First-principles data

## TiO2 (amorphous), reaction Ti-O + NH3 → Ti-NH2 + H-O of one molecule with one Ti-O bond, at one 1.82 Å bond picked as typical, with the attacked Ti bonded to 5 O, and the leaving O to 2 Ti at an angle of 146° to the bond, with the molecule beside it, before it reacts
r²SCAN+rVV10 results
remark: a learned potential made the glass; other bonds change too
Ti–O distance (attacked atom to leaving atom): 1.85 Å
distance between the attacked Ti and the N of the molecule: 2.13 Å
interatomic distance between the reacting molecule's N and the migrating H: 1.02 Å
O(leaving)–H(transferred) distance: 2.55 Å